First-principles data

Task: estimate the DFT (r2SCAN) result for Dy4O5S [No. 164].
Answer: bulk modulus 145 GPa

Task: estimate the DFT (r2SCAN) result for WNi6Sn [No. 59].
Answer: magnetic moment per atom 0.0 μB per atom

Q: What does hybrid DFT (HSE06) give for Rb3LiMgCl6 [R-3c]?
A: The calculated band gap is 6.6 eV.

Task: estimate the r²SCAN, without spin-orbit coupling, over all directions result for Ag2HgGeS4 [No. 7].
Answer: CBM effective mass 0.15 m₀